DFT results

Within GGA-PBE, an ordered In<sub>0.5</sub>Al<sub>0.5</sub>Sb(010) slab [No. 8] (11.5 Å thick) is found to have a WF of 4.28 eV.
Cs<sub>4</sub>F<sub>2</sub>ICl [No. 83] was studied in GGA-PBEsol, where its maximum phonon frequency at Γ (simulation cell) equals 202.6 cm^-1.
a GaAlPSb(11-20) slab [No. 160] (8.2 Å thick) was studied in GGA-PBEsol, where its average distance from each atom to its closest neighbor equals 2.419 Å, its z<sub>max</sub> − z<sub>min</sub> of the slab's atomic positions equals 7.225 Å and its smallest interatomic separation equals 2.333 Å.
Within GGA-PBEsol, the (001) surface of Ta2NbGe6 [C222] (6.8 Å film) is found to have a WF of 4.39 eV.
Within GGA-PBEsol, a neutral aluminum monovacancy (V<sub>Al</sub>) in MgCuAl<sub>4</sub>O<sub>8</sub> [No. 216] (28-atom simulation cell) (remark: doubtful) is found to have a density of electronic states g(E) within roughly 0.4 eV on either side of the Fermi level of 0.391 states/eV per atom, a DOS spin polarization near E<sub>F</sub> of -18.28 % and a total magnetization of the cell of 3.235 Bohr magnetons.
CeNi<sub>2</sub>GaAs [No. 107] was studied in MACE-MPA-0 (machine-learned potential) (remark: without LO-TO splitting), where its maximum zone-center phonon frequency (no LO-TO splitting) equals 218 cm^-1.
A sheet of CuI [P3m1] (2 layers) was studied in DFT-LDA, where its cleaving energy equals 0.15 J m-2.
a LaCu<sub>2</sub>Sn<sub>2</sub>(100) slab [No. 129] (4.5 Å thick) was studied in GGA-PBEsol, where its WF equals 4.10 eV.